Within r2SCAN, orthorhombic intermetallic Ta₂Al₃Pb in Fmmm is found to have a frequency of the lowest Γ-point optical mode (negative values denote imaginary frequencies) of 18.40 cm^-1. Within r2SCAN, tetragonal lithium thallium iodide Li₂TlI₃ in P4̄m2 (pressure: 4 GPa) is found to have a frequency of the lowest Γ-point optical mode (negative values denote imaginary frequencies) of 24.31 cm^-1, a direction-averaged optical dielectric constant of 4.442, a mean long-wavelength refractive index of 2.108 and a birefringence n_∥ − n_⊥ relative to the optic axis of -0.083. rocksalt NbC (uniaxially strained by +2.25% along [111], zero transverse strain) was studied in BEEF-vdW, where its frequency of the lowest Γ-point optical mode (negative values denote imaginary frequencies) equals 487.3 cm^-1. Zr2Cr3Ir in R-3m (on the lattice of Zr2V3Ir) was studied in SevenNet-l3i5 (machine-learned potential), where its frequency of the lowest Γ-point optical mode (negative values denote imaginary frequencies) equals 73.95 cm^-1. tetragonal Al₂CO in P4̄m2 was studied in PBEsol, where its frequency of the lowest Γ-point optical mode (negative values denote imaginary frequencies) equals 298.2 cm^-1. Within HSE06, hexagonal intermetallic ZrNi₂Cu₃ in P6/mmm is found to have a frequency of the lowest Γ-point optical mode (negative values denote imaginary frequencies) of 16.62 cm^-1. Within PBEsol, triclinic GaB₄As₃PSb in P1 (-0.8% uniaxial strain parallel to [100]) is found to have a frequency of the lowest Γ-point optical mode (negative values denote imaginary frequencies) of 143.1 cm^-1, a direction-averaged optical dielectric constant of 11.47 and a mean long-wavelength refractive index of 3.386. Within r2SCAN, orthorhombic La₂B₃C in Imm2 is found to have a frequency of the lowest Γ-point optical mode (negative values denote imaginary frequencies) of 82.85 cm^-1. tetragonal calcium cadmium magnesium silicide CaCdMgSi₂ in I4̄m2 was studied in r2SCAN, where its frequency of the lowest Γ-point optical mode (negative values denote imaginary frequencies) equals 79.35 cm^-1. A15 Nb₃Au (ε_biax = +1% in the (110) plane) was studied in PET-MAD-S 1.6 (machine-learned potential), where its frequency of the lowest Γ-point optical mode (negative values denote imaginary frequencies) equals 44.05 cm^-1. Within PET-OMAD-S (machine-learned potential), trigonal K₂Mg₂Si₂O₇ in P3̄1m is found to have a frequency of the lowest Γ-point optical mode (negative values denote imaginary frequencies) of 129.8 cm^-1, a Tr(κ_L)/3 at room temperature of 6.421 W/mK, an in-plane (⊥ c) lattice thermal conductivity at room temperature of 5.474 W/mK, a c-axis lattice thermal conductivity at room temperature of 8.315 W/mK and an average lattice thermal conductivity of the isotopically pure crystal at room temperature of 6.509 W/mK. MgBiSbF12 in P1 was studied in HSE06+D3(BJ), where its frequency of the lowest Γ-point optical mode (negative values denote imaginary frequencies) equals 68.37 cm^-1. Within PBEsol, Ga2O3 in R-3 (at 6 GPa) is found to have a frequency of the lowest Γ-point optical mode (negative values denote imaginary frequencies) of 137.7 cm^-1, a direction-averaged optical dielectric constant of 4.181, a mean long-wavelength refractive index of 2.045 and a birefringence n_∥ − n_⊥ relative to the optic axis of -0.097. In the lab, Ga2O3 (C2/m) at ambient pressure shows a refractive index of 1.93. In the lab, Ga2O3 (β, C2/m) at ambient pressure shows an electronic permittivity of 3.57. tetragonal manganese copper nitride MnCuN in P4/nmm (pressure: 12 GPa) was studied in PBEsol, where its frequency of the lowest Γ-point optical mode (negative values denote imaginary frequencies) equals 113.0 cm^-1. Within PBEsol, triclinic potassium tin selenide K₂SnSe₃ in P1̄ is found to have a frequency of the lowest Γ-point optical mode (negative values denote imaginary frequencies) of 35.52 cm^-1, a direction-averaged optical dielectric constant of 4.825 and a mean long-wavelength refractive index of 2.197. hexagonal intermetallic Au₂Ga in P6₃/mmc was studied in LDA, where its frequency of the lowest Γ-point optical mode (negative values denote imaginary frequencies) equals 62.24 cm^-1.